At the a learned potential, on a structure that it relaxed and DFT didn't level, D022 tantalum trialuminide (partner: Mg(0001), face: (0 0 1)) shows an adhesion work with the magnesium (0001) surface predicted by a machine-learned interatomic potential on its own optimized geometry, without DFT optimization of 2.24 J m⁻² and a wetting ratio with Mg(0001) from a machine-learned potential (structure relaxed with that potential, not with DFT) of 1.73.